{"formula": "Mo3Al", "sg": "Pm-3n", "case": "point defect Si_Al", "xc": "DFT (PBEsol)", "remark": "not checked against measurements", "defect formation energy relative to the lowest-energy Si site at the Mo-rich limit where a native defect becomes spontaneous [eV]": 0.00, "defect formation energy relative to the lowest-energy Si site at the Al-rich limit where a native defect becomes spontaneous [eV]": 0.00, "relative formation energy of Si (most stable site = 0) at chemical potentials midway between the two limits [eV]": 0.00}
{"formula": "IrAl", "sg": "Pm-3m", "case": "point defect Si_Al", "xc": "DFT (PBEsol)", "remark": "not checked against measurements", "defect formation energy relative to the lowest-energy Si site at the Ir-rich limit where a native defect becomes spontaneous [eV]": 0.00, "defect formation energy relative to the lowest-energy Si site at the Al-rich limit where a native defect becomes spontaneous [eV]": 0.00, "relative formation energy of Si (most stable site = 0) at chemical potentials midway between the two limits [eV]": 0.00}
{"formula": "Ni2Al3", "sg": "P-3m1", "case": "point defect Si_i", "xc": "RPBE", "remark": "not checked against measurements", "defect formation energy relative to the lowest-energy Si site at the Ni-rich limit where a native defect becomes spontaneous [eV]": 1.51, "defect formation energy relative to the lowest-energy Si site at the Al-rich limit where a native defect becomes spontaneous [eV]": 0.98, "relative formation energy of Si (most stable site = 0) at chemical potentials midway between the two limits [eV]": 1.21}
{"formula": "nickel monoaluminide (NiAl)", "sg": "Pm-3m", "case": "point defect Si_Ni", "xc": "DFT (r2SCAN)", "remark": "not checked against measurements", "defect formation energy relative to the lowest-energy Si site at the Ni-rich limit where a native defect becomes spontaneous [eV]": 2.96, "defect formation energy relative to the lowest-energy Si site at the Al-rich limit where a native defect becomes spontaneous [eV]": 0.90, "relative formation energy of Si (most stable site = 0) at chemical potentials midway between the two limits [eV]": 1.93}
{"formula": "CuAl", "sg": "C2/m", "case": "point defect Si_Al, the 4i Al site whose nearest neighbor is Cu at 2.50 Å, cell with β = 125°", "xc": "RPBE", "remark": "not checked against measurements", "defect formation energy relative to the lowest-energy Si site at the Cu-rich limit where a native defect becomes spontaneous [eV]": 0.12, "defect formation energy relative to the lowest-energy Si site at the Al-rich limit where a native defect becomes spontaneous [eV]": 0.29, "relative formation energy of Si (most stable site = 0) at chemical potentials midway between the two limits [eV]": 0.12}
{"formula": "rhodium aluminide (RhAl)", "sg": "Pm-3m", "case": "point defect Si_Al", "xc": "DFT (r2SCAN)", "remark": "not checked against measurements", "defect formation energy relative to the lowest-energy Si site at the Rh-rich limit where a native defect becomes spontaneous [eV]": 0.00, "defect formation energy relative to the lowest-energy Si site at the Al-rich limit where a native defect becomes spontaneous [eV]": 0.00, "relative formation energy of Si (most stable site = 0) at chemical potentials midway between the two limits [eV]": 0.00}
{"formula": "scandium trialuminide (Al3Sc)", "sg": "Pm-3m", "case": "point defect Si_Sc", "xc": "DFT (r2SCAN)", "remark": "not checked against measurements", "defect formation energy relative to the lowest-energy Si site at the Al-rich limit where a native defect becomes spontaneous [eV]": 0.53, "defect formation energy relative to the lowest-energy Si site at the Sc-rich limit where a native defect becomes spontaneous [eV]": 3.99, "relative formation energy of Si (most stable site = 0) at chemical potentials midway between the two limits [eV]": 2.26}
{"formula": "CuAl2", "sg": "I4/mcm", "case": "Si on Cu's site", "xc": "DFT (PBEsol)", "remark": "not checked against measurements", "defect formation energy relative to the lowest-energy Si site at the Cu-rich limit where a native defect becomes spontaneous [eV]": 0.96, "defect formation energy relative to the lowest-energy Si site at the Al-rich limit where a native defect becomes spontaneous [eV]": 0.00, "relative formation energy of Si (most stable site = 0) at chemical potentials midway between the two limits [eV]": 0.29}
{"formula": "Al3Zr", "sg": "I4/mmm", "case": "Si on Zr's site, D023 structure", "xc": "DFT (r2SCAN)", "remark": "not checked against measurements", "defect formation energy relative to the lowest-energy Si site at the Al-rich limit where a native defect becomes spontaneous [eV]": 0.23, "defect formation energy relative to the lowest-energy Si site at the Zr-rich limit where a native defect becomes spontaneous [eV]": 3.97, "relative formation energy of Si (most stable site = 0) at chemical potentials midway between the two limits [eV]": 2.10}